[DFT-r2SCAN] sillenite Bi12GeO20: Pugh's ductility index (B/G) = 1.88, compressional wave velocity = 3.42 km s⁻¹, transverse speed of sound = 1.91 km s⁻¹, mean acoustic wave velocity = 2.12 km s⁻¹, Debye temp. = 251 K, κph,min = 0.63 W/m·K; vs expt.: longitudinal speed of sound = 3340 m/s (point group 23, single crystal)
[DFT-r2SCAN] triclinic CuZn3InS5 (P1, triclinic): Pugh's ductility index (B/G) = 2.39, compressional wave velocity = 5.18 km s⁻¹, transverse speed of sound = 2.69 km s⁻¹, mean acoustic wave velocity = 3.01 km s⁻¹, Debye temp. = 329 K, κph,min = 0.79 W/m·K